DFT results

gas-phase reaction LaHCl2 → LaCl2 + H by PBE0-D3(BJ) => La-H internuclear distance to the outgoing ligand in the undissociated reactant 2.079 Å, Wiberg-Mayer bond order to the leaving group (total) 0.86, relaxed bond force constant k_relaxed for the bond that dissociates 109 N/m, QTAIM charge of the leaving ligand in the reactant -0.62 e, D_e (frozen fragment geometries) 285 kJ/mol